Computed values

According to PBEsol energies in the five-frequency model, a dilute solid solution of thallium in copper at 250 °C has a diffusion activation energy Q_solute of 1.77 eV.